DFT results

PBEsol + Landauer transport gives the asymmetric 22.6° grain boundary (13 -11 3)/(7 13 -9) (Σ13) in fcc Cu (remark: the same calculation in r2SCAN missed its lab check; a form of nearly equal energy has another resistance) an areal resistance of 0.184 fΩ m², a ⟨R⟩ for electrons impinging from the (13 -11 3) grain of 19.1 %, a ⟨R⟩ for electrons impinging from the (7 13 -9) grain of 15.7 % and an area-normalised Landauer conductance, G/A of 0.9445 ×10¹⁵ S/m². RPBE on rescaled r2SCAN geometries predicts that cleavage on the (0001) plane of TaN (P-6m2) (WC-type structure, cut between atomic planes 1.44 Å apart, with Ta outermost on one side and N on the other) (remark: not checked against measurements; may be of another magnetic state) has a Griffith work of fracture after relaxation in a 1×1 in-plane cell (both fracture surfaces together) of 6.74 J/m2, an unrelaxed work of separation (both surfaces combined) of 9.83 J/m2 and an ideal cleavage strength (rigid separation, estimated at the opening where the r2SCAN stress peaks) of 81.4 GPa. LDA on r2SCAN geometries gives 1/2[1-10](111) slip in Si (Fd-3m) (shuffle set) (remark: not checked against measurements) an unstable SFE with out-of-plane relaxation only of 1512 mJ/m². ωB97X-D3(BJ) predicts that gaseous InHF⁻ (singlet, anion of: fluorohydridoindium) has a Hirshfeld charge on In of -0.19 e, a Hirshfeld charge on H of -0.30 e and a Hirshfeld charge on F of -0.51 e. optB88-vdW//rev-vdW-DF2 gives the H-transfer step from adsorbed CH3C(CH2)NH2 to the Co(0001) surface, CH3C(CH2)NH2* → CH3C(CH)NH2* + H* (remark: not checked against measurements) a reaction energy at infinite separation of the adsorbed species of -0.14 eV. PBE0-D3(BJ)//ωB97X-D3(BJ) predicts that I⁻ formation from gaseous CHFI2 by electron-induced ion-pair dissociation, leaving CHFI⁺ (remark: not checked against measurements) has a minimum energy thermochemically required for the reaction at 0 K of 7.25 eV. PBEsol on HSE06 geometries gives a Sb atom occupying an Al lattice site (Sb_Al) in α-Al2O3 (charge +1, spin 1/2, about C3 symmetry, nucleus: O with 3 Al at 1.89 to 2.03 Å and 1 Sb at 2.11 Å, 2.11 Å from the atom with the most spin, mean of 3 alike) (remark: this charge is never the stable one) a ¹⁷O isotropic hyperfine coupling constant of -28.7 MHz, a ¹⁷O anisotropic HFCC A_aniso (A∥ = A_iso + 2A_aniso) of -8.15 MHz, an electric quadrupole interaction constant eQV_zz/h of O-17 of 2.53 MHz and a site spin magnetisation (Voronoi-cell integration) of 0.049 electrons. HSE06 on r2SCAN geometries predicts that a Zn atom (neighbours O at 1.93, 1.98, 2.01 and 2.04 Å; nearest metal Zn at 3.02 Å; 3.02 Å from the defect) at interstitial H (charge +1; as a hydroxyl; nearest metals Ga at 2.4 Å, In at 2.4 Å, In at 2.7 Å, Zn at 2.8 Å and Zn at 3.0 Å) in amorphous multicomponent oxide with In, Ga and Zn cations in a mole ratio of 2:1:2 (remark: such values missed their lab check; a learned potential made the glass) has a zinc-67 quadrupolar coupling C_Q of 12.1 MHz and an asymmetry parameter of the nuclear quadrupole interaction of 0.56. transition-state theory on CCSD(T)//PBE0-D3(BJ) gives the gas-phase reaction Te(OEt)2 → TeH(OEt) + MeCHO (remark: not checked against measurements) a log10(k∞/s⁻¹) at 200 °C of -7.6, a log10(k∞/s⁻¹) at 300 °C of -3.9 and a log10(k∞/s⁻¹) at 400 °C of -1.2. r2SCAN+rVV10 predicts that the reaction [C4H8O]H* + HfCl4 → [C4H8O]HfCl3* + HCl at a full inhibitor layer of butanal (bound by butanal + H* → C4H9O*; 3.0 per nm²), less one molecule per cell, on hydroxylated m-ZrO2(-111) with 4.5 bridging OH/nm² (in-plane cell area 1.33 nm²) (remark: not checked against measurements) has a net reaction energy with reactants and products at infinite separation of -0.59 eV. DFT-r2SCAN gives a Ga atom (bonded to 5 O; 3.34 Å from the defect) at an O vacancy holding one H (charge +1; as H on metal; the missing O was bonded to 3 Ga; nearest metals Ga at 1.8 Å, Ga at 2.2 Å, Ga at 2.4 Å, Ga at 3.3 Å and Ga at 3.5 Å) in amorphous Ga-Zn oxide (Ga:Zn = 5:1) (remark: such values missed their lab check; a learned potential made the glass; the sign means little, as η is near 1) a quadrupole interaction constant C_Q of the ⁷¹Ga nucleus of 8.9 MHz and an asymmetry parameter of the nuclear quadrupole interaction of 0.93. DFT-r2SCAN predicts that an O atom (bonded to 2 In and 2 Zn; 3.03 Å from the defect) at an O vacancy (charge 0; the missing O was bonded to 2 In and 1 Ga; nearest metals Ga at 1.6 Å, In at 1.9 Å, In at 2.6 Å, Zn at 2.7 Å and Zn at 2.9 Å) in amorphous multicomponent oxide with In, Ga and Zn cations in a mole ratio of 2:1:1 (remark: not checked against measurements; a learned potential made the glass; with the core hole its sign may differ) has an initial-state O 1s binding energy relative to the average for oxygen in the defect-free film of 0.17 eV and an initial-state ΔBE(O 1s) vs. the same atom without the defect of -0.05 eV.